First-principles data

## monoclinic P21/c ZrO₂ doped with 3.12% Te on the cation sites, stress-free, Zr₃₁TeO₆₄ SQS supercell, one configuration
r2SCAN+rVV10 results
remark: not checked against measurements
Hill bulk modulus: 175 GPa
Hill shear modulus: 90 GPa

## tetragonal Hf₀.₅Zr₀.₅O₂ (P42/nmc) whose cation sites are 6.25% Al and 6.25% Y and whose O sites are 3.12% vacant for charge compensation, stress-free, Hf₁₄Zr₁₄Al₂Y₂O₆₂ SQS supercell, one configuration
r2SCAN+rVV10 results
remark: not checked against measurements; the tetragonal cell is distorted, and is tetragonal only on average
Hill bulk modulus: 211 GPa
Hill shear modulus: 84 GPa

## monoclinic HfO₂, space group P21/c, doped with terbium (12.5% of cation sites) and containing 3.12% compensating oxygen vacancies, stress-free, Hf₂₈Tb₄O₆₂ SQS supercell, one configuration
r2SCAN+rVV10 results
remark: not checked against measurements
Hill bulk modulus: 191 GPa
Hill shear modulus: 93 GPa

## monoclinic HfO₂, space group P21/c, doped with calcium (9.38% of cation sites) and containing 4.69% compensating oxygen vacancies, stress-free, Hf₂₉Ca₃O₆₁ SQS supercell, one configuration
r2SCAN+rVV10 results
remark: not checked against measurements
Hill bulk modulus: 178 GPa
Hill shear modulus: 89 GPa

## monoclinic (P21/c) ZrO₂ with La on 3.12% and Al on 3.12% of cation sites and compensating vacancies on 1.56% of O sites, stress-free, Zr₃₀LaAlO₆₃ SQS supercell, one configuration
r2SCAN+rVV10 results
remark: not checked against measurements
Hill bulk modulus: 176 GPa
Hill shear modulus: 85 GPa

## HfO₂ in the tetragonal P42/nmc phase with 6.25% aluminum and 6.25% vanadium substitution on the cation sublattice, stress-free, Hf₂₈Al₂V₂O₆₄ SQS supercell, one configuration
r2SCAN+rVV10 results
remark: not checked against measurements; the tetragonal cell is distorted, and is tetragonal only on average
Hill bulk modulus: 206 GPa
Hill shear modulus: 60 GPa

## polar orthorhombic (Pca21) ZrO2 with Y on 12.5% of the cation sites and Ta on 12.5% of the cation sites, stress-free, one quasi-random Zr24Y4Ta4O64 cell
HSE06 results
remark: not checked against measurements
Hill bulk modulus: 180 GPa
Hill shear modulus: 99 GPa

## ZrO₂:(In,Ta) in the polar Pca2₁ phase, on 3.12% and 3.12% of cation sites respectively, stress-free, Zr₃₀InTaO₆₄ SQS supercell, one configuration
r2SCAN+rVV10 results
remark: not checked against measurements
Hill bulk modulus: 208 GPa
Hill shear modulus: 108 GPa

## polar o-Hf₀.₇₅Zr₀.₂₅O₂ with 3.12% of the cations replaced by Ba and 1.56% of the O sites left vacant as compensation, stress-free, Hf₂₃Zr₈BaO₆₃ SQS supercell, one configuration
LDA results
remark: not checked against measurements
Hill bulk modulus: 216 GPa
Hill shear modulus: 109 GPa

## polar o-Hf₀.₇₅Zr₀.₂₅O₂ with 6.25% of the cations replaced by Sc and 1.56% of the O sites left vacant as compensation, stress-free, Hf₂₃Zr₇Sc₂O₆₃ SQS supercell, one configuration
r2SCAN+rVV10 results
remark: not checked against measurements
Hill bulk modulus: 222 GPa
Hill shear modulus: 111 GPa

## tetragonal (P42/nmc) ZrO2 with Nd on 18.8% of the cation sites and compensating vacancies on 4.69% of the O sites, stress-free, one quasi-random Zr26Nd6O61 cell
r2SCAN+rVV10 results
remark: not checked against measurements; the tetragonal cell is distorted, and is tetragonal only on average; nearer to cubic than to tetragonal
Hill bulk modulus: 192 GPa
Hill shear modulus: 79 GPa

## ZrO₂ in the tetragonal P42/nmc phase with 6.25% aluminum and 3.12% tungsten substitution on the cation sublattice, stress-free, Zr₂₉Al₂WO₆₄ SQS supercell, one configuration
r2SCAN+rVV10 results
remark: not checked against measurements; the tetragonal cell is distorted, and is tetragonal only on average
Hill bulk modulus: 178 GPa
Hill shear modulus: 47 GPa